First-principles data

At the DFT-r2SCAN level, MgZnC (space group P4/mmm) (4 + 4 superlattice) shows a ΔH_f of 0.4 eV atom⁻¹.

According to DFT-PBEsol, LiPdAu (space group Imma) (1 + 1 superlattice) has a ΔH_f of -0.3 eV atom⁻¹.